When interstitial W in ZrC (space group Fm-3m) is calculated with r²SCAN, the partial charge on tungsten from Bader analysis is 1.14 e, the W site moment, m(W) is 0 μ_B, the relaxation volume is 28.7 Å3, the closest W-C contact is 1.98 Å and the closest W-Zr contact is 2.52 Å. We ran r2SCAN on r2SCAN+rVV10 geometries on a surface W atom (bonded to 10 W, and to O and Cu of the adsorbate; level with the adsorbate-free surface's top heavy atom) beside the adsorbed product of the step Cu(acac)2 → Cu(acac)* + acac* on uncovered (110) face of tungsten (θ = 0.88 nm⁻²) (remark: the product may have lower forms) and found that its Bader charge on W in the ground state is 0.23 e and its W Bader charge (core-hole state, incl. hole charge) is -0.35 e. We ran r²SCAN on W diffusion via vacancies in TiSi2 (titanium disilicide) (space group No. 63) (Ti-site substitution plus Ti vacancy, a < c < b cell convention) and found that its tungsten Bader net charge in the minimum-energy state is 0.29 e, its magnetic moment of W in the lowest-energy state is 0 μ_B, its ΔV_rel (ground state) is -7.4 Å3 and its d_min(W-Si) in the lowest-energy configuration is 2.57 Å. When a nearest-neighbor Vac(Se)–Nb(W) pair in 2H-tungsten(IV) selenide (2H, expt. lattice, -1 charge state) is calculated with r²SCAN, the mean Bader charge on 2 W atoms at 2.5 Å from the defect centre is 0.84 e, the mean Bader charge on 2 Se atoms at 2.6 Å from the defect centre is -0.64 e, the Bader effective charge of an individual Se atom at a distance of 2.8 Å from the defect center is -0.61 e, the mean Bader charge on 2 Se atoms at 3.4 Å from the defect centre is -0.58 e, the mean Bader charge on 2 W atoms at 3.5 Å from the defect centre is 1.05 e and the mean Bader charge on 2 Se atoms at 3.6 Å from the defect centre is -0.60 e.